Simulation summary

MACE-MPA-0 (machine-learned potential) gives monoclinic VMoTa2C4 in C2/m, monoclinic (+2% equibiaxial strain in (001)) an energy relative to the unstrained cell of 16.66 meV/atom and a mean in-plane stress, positive in tension of 12.28 GPa. DFT (r2SCAN) gives an atomically thin sheet of GeSSe (+2% in-plane biaxial strain) an energy relative to the unstrained cell of 8.471 meV/atom and a mean in-plane stress, positive in tension of 2.108 N/m.